Calculated properties

With r²SCAN+rVV10, we obtain for hexagonal Nb3TlTe3 in P63/m a density of 7.53 g/cm³, an energy above competing phases of 72 meV/atom, a cohesive energy of 4.68 eV/atom and a states at Fermi level of 0.19 per eV per atom.
Calculations on trigonal CuYAsI in P-3m1 with r2SCAN meta-GGA yield a density of 5.63 g/cm³, an energy above competing phases of 21 meV/atom and a cohesive energy of 4.18 eV/atom.
Calculations on tetragonal HgLi2Cl4 in I-42m with r²SCAN+rVV10 (remark: without LO-TO splitting) yield a highest zone-center phonon of 369 cm⁻¹.
With r²SCAN+rVV10, we obtain for monoclinic ordered W0.5Mo0.5O3 in Pc a static dielectric constant of 29.4.
With r²SCAN+rVV10, we obtain for 4H-stannic selenide in P63mc a magnetic moment of 0.00 μB per atom.
With r²SCAN+D4, we obtain for monoclinic AuSbTe in C2/c a formation energy of -0.13 eV per atom.
With r²SCAN+rVV10, we obtain for rhombohedral GeSb2Se3S in R3m a magnetic moment of 0.00 μB per atom.
Calculations on trigonal barium copper tin sulfide in P3121 with r2SCAN meta-GGA yield a density-of-states mass of the electrons of 0.17 mₑ, an electron mass in the lightest direction of 0.18 mₑ, an electron mass in the heaviest direction of 0.21 mₑ, an electrons' distance to the next band at their edge of 0.94 eV, a density-of-states mass of the holes of 1.42 mₑ and a hole mass in the lightest direction of 0.90 mₑ.